Computed values

Task: estimate the r2SCAN result for orthorhombic Ba2Mg4GaSn3 in C222.
Answer: lattice constant a 6.814 Å, lattice constant b 6.872 Å and lattice constant c 12.18 Å

Q: What does r2SCAN give for a neutral C vacancy defect (site 1 of 4) in monoclinic Hf3Ta4C7 in C2/m (42-atom supercell, referenced to the pure elements)?
A: The defect formation energy is 1.09 eV.

Q: What does TASK give for orthorhombic ordered In0.5Al0.5P0.25Sb0.75 in Cmm2?
A: The hole mass (harmonic mean over directions) is 0.194 m_e.

Task: estimate the r2SCAN result for orthorhombic Ca2IrPdN2 in Pmmm.
Answer: lattice constant a 3.703 Å, lattice constant b 3.850 Å, lattice constant c 7.043 Å, density 6.728 g/cm³, mean distance to the nearest neighbour 2.105 Å and mean distance from Pd to its 2 nearest neighbours 1.925 Å